α-cristobalite SiO2(101) with 4.9 single silanols per nm², etch step (*O)HfF3 + HF(g) → *OH + HfF4(g) (HF breaking the last Hf-O back bond; once the site has reacted with 2 HF; Hf in place of the reacting Si atom; the site also has a dative bond to *OH), 1.63 nm² cell / r²SCAN+rVV10 (remark: not checked against measurements; the reference surface relaxed to a lower form) / adsorption energy before reaction (negative if bound): -0.75 eV / reaction energy (from the separated reactants to the separated products): 0.96 eV / reaction energy (from the separated reactants to the separated products, at the best site found): 0.84 eV / reaction energy (from the separated reactants to the adsorbed products, before desorption): -0.76 eV / desorption energy of the gaseous product: 1.72 eV
Si(100)-(2×1), with one F on each dimer atom, etch step (*Si)2(*SiF)SiF + ClF(g) → (*Si)(*SiF)SiF2 + *SiCl (ClF breaking the Si-Si back bond), 1.18 nm² cell / HSE06-D3(BJ)//r²SCAN+rVV10 with a ωB97M-V cluster correction (remark: not checked against measurements) / adsorption energy before reaction (negative if bound): -0.25 eV / reaction energy (from the separated reactants to the product): -3.98 eV